First-principles data

compound & symmetry & method & volume [Å³/atom] \\
\hline
YAgO₃ & #57 & r2SCAN meta-GGA & 13.2 \\
Ra₂CuPoO₆ & #139 & r2SCAN+U & 15.1 \\
CaCuAs₂ & #62 & r2SCAN meta-GGA & 19.9 \\
FeIr & #221 & r2SCAN meta-GGA & 13.4 \\
LaSc₃Zn₂ & #123 & r2SCAN meta-GGA & 22.4 \\
PuReB₄ & #55 & r2SCAN meta-GGA & 10.4 \\
YMgRhPd & #216 & r2SCAN meta-GGA & 18.1 \\
Sc₆AsSe₅ & #12 & r2SCAN meta-GGA & 20.5 \\
La₂WMoC₃ & #8 & r2SCAN meta-GGA & 16.5 \\
BiCu₂O₂(AsO₄) & #62 & r2SCAN+U & 12.4 \\
ZrCu₂Al₂ & #139 & r2SCAN meta-GGA & 15.6 \\
NpFe₂Ge₂ & #12 & r2SCAN meta-GGA & 17.2 \\